Formula; Symmetry; System; Theory; Remark; Substitutional energy [eV]
Zn7Al; Fm-3m; Hg substituting for Al, 1 in 4; r²SCAN+SOC; -; 0.4
TaPd; P4/nmm; Ca substituting for Ta, 1 in 16; DFT-HSE06; -; 1.5
Ca2Pt4ZnSi3; P-4m2; silver dopant on a platinum site (site 2 of 3), sublattice concentration 1/16; DFT-HSE06; doubtful: it includes the strain energy of another functional's geometry; 1.8
rhombohedral Al4C3; -; selenium dopant on a carbon site (5-fold site), sublattice concentration 1/27; DFT-HSE06; -; 3.3
Zr3AlC2 MAX phase; -; tin dopant on a zirconium site (6-fold site), sublattice concentration 1/18; DFT-r2SCAN; -; 6.0
YNiP; P63/mmc; iron dopant on a nickel site, sublattice concentration 1/12; DFT-PBEsol; -; 1.2
NaLiBe2P2; P-3m1; gold dopant on a beryllium site, sublattice concentration 1/8; DFT-PBEsol; doubtful; 1.1
Pd3In; Pm-3m; tungsten dopant on an indium site, sublattice concentration 1/8; DFT-PBEsol; -; 0.4
Y3Pd2Ga; P4/mmm; lanthanum dopant on an yttrium site (8-fold site), sublattice concentration 1/12; r²SCAN+SOC; doubtful: it includes the strain energy of another functional's geometry; 0.3
Fe2B; I4/mcm; Pt substituting for Fe, 1 in 16; DFT-PBEsol; -; 0.8
La3Pd2CuAl3; P31m; Zr substituting for La, 1 in 9; DFT-PBEsol; -; 0.5
TiPd4Al3; R-3m; tin dopant on an aluminum site (site 1 of 2), sublattice concentration 1/12; DFT-HSE06; -; 1.3
Zr4O; Pm-3m; sulfur dopant on an oxygen site, sublattice concentration 1/7; DFT (LDA); doubtful: it includes the strain energy of another functional's geometry; 3.3
YScPt2; Fm-3m; hafnium dopant on a scandium site, sublattice concentration 1/8; DFT-PBEsol; -; 0.5
ScGeSb3Te7; P3m1; bromine dopant on a tellurium site (site 6 of 7), sublattice concentration 1/28; rVV10; -; -0.5
Cs2TaBr2I4; C2/m; rubidium dopant on a cesium site, sublattice concentration 1/8; SevenNet-0 (machine-learned potential); -; 0.2
MgZn3S2Se2; P3m1; silver dopant on a zinc site (site 4 of 6), sublattice concentration 1/18; DFT-r2SCAN; -; 2.3
BaIr2BP; I4mm; carbon dopant on a boron site, sublattice concentration 1/5; PET-OMAD-S (machine-learned potential); -; 1.9
CaCu2Zn9; P6/mmm; indium dopant on a zinc site (8-fold site), sublattice concentration 1/27; DFT (LDA); doubtful: it includes the strain energy of another functional's geometry; -0.1
rock-salt TaC; -; copper dopant on a tantalum site, sublattice concentration 1/16; DFT-HSE06; doubtful; 4.8
Mg2La3Al7; R-3m; indium dopant on an aluminum site (7-fold site), sublattice concentration 1/28; DFT (LDA); doubtful: it includes the strain energy of another functional's geometry; 0.0
KHS; Cmcm; phosphorus dopant on a sulfur site, sublattice concentration 1/8; DFT (LDA); doubtful: it includes the strain energy of another functional's geometry; 3.2
LiScRhSb; F-43m; nickel dopant on a rhodium site, sublattice concentration 1/8; MS0; doubtful: it includes the strain energy of another functional's geometry; 1.9
InGa2P2As; P3m1; selenium dopant on an arsenic site (site 2 of 2), sublattice concentration 1/6; GAM; doubtful; 0.3
Ba7Al13; P-3m1; silicon dopant on an aluminum site (6-fold site), sublattice concentration 1/26; DFT-PBEsol; -; -0.1
AgAl7; Fm-3m; cadmium dopant on a silver site, sublattice concentration 1/4; r²SCAN+SOC; -; 0.4
P2Se; P21/m; S substituting for Se, 1 in 8; BEEF-vdW; -; -0.2
WFeCo2; P4/mmm; ruthenium dopant on an iron site, sublattice concentration 1/8; DFT-r2SCAN; doubtful: the cells may be in different spin or electronic states, so their differences needn't come from the stated change; -0.4
Mg3Sc2Au2Zn; P-4m2; Ni substituting for Zn, 1 in 4; r²SCAN+rVV10; -; 0.3
tetragonal SrTiO3; I4/mcm; Re substituting for Sr, 1 in 8; SevenNet-l3i5 (machine-learned potential); -; 9.7
Ga3PAsSb; Pmn21; Sn substituting for Ga (next to 1 As, 2 P and 1 Sb), 1 in 12; MS-PBEl; doubtful: it includes the strain energy of another functional's geometry; 1.2
δ-AuSn; -; scandium dopant on a gold site, sublattice concentration 1/16; DFT-HSE06; doubtful: it includes the strain energy of another functional's geometry; -0.4